First-principles data

| Formula | Space group | Method | Remark | B/G ratio | Speed of longitudinal sound waves [km/s] | Transverse sound velocity [km/s] | Debye-averaged speed of sound [km/s] | Debye temperature (ΘD) [K] | Minimum phonon thermal conductivity [W/m-K] |
|---|---|---|---|---|---|---|---|---|---|
| Li6Y(BO3)3 | P21/c, monoclinic | r2SCAN meta-GGA | - | 1.94 | 7.22 | 3.99 | 4.45 | 618 | 1.8 |
| C16H6O10Ti2 | I4122, tetragonal | r²SCAN+rVV10 | - | 3.03 | 7.20 | 3.45 | 3.87 | 425 | 1.1 |
| PrCuGa3 | I4mm, tetragonal | r2SCAN meta-GGA | metallic, and in good metals electrons carry most of the heat | 1.78 | 4.61 | 2.62 | 2.91 | 327 | 0.78 |
| Cs6K3GaSb4 | P63/mmc | r²SCAN+rVV10 | - | 1.75 | 2.60 | 1.48 | 1.65 | 141 | 0.25 |
| Mg2CrGa3 | Cmcm | r2SCAN meta-GGA | metallic, and in good metals electrons carry most of the heat | 1.65 | 5.02 | 2.91 | 3.23 | 372 | 0.91 |
| SrIrPtGa2 | P4/nmm, tetragonal | r2SCAN meta-GGA | metallic, and in good metals electrons carry most of the heat | 2.98 | 3.94 | 1.90 | 2.13 | 236 | 0.60 |
| HgAl2Te4 | I-4 | r²SCAN+rVV10 | - | 1.82 | 3.21 | 1.81 | 2.01 | 188 | 0.38 |
| La13Gd3O24 | P1, triclinic | r2SCAN meta-GGA | - | 2.75 | 5.43 | 2.69 | 3.02 | 343 | 0.88 |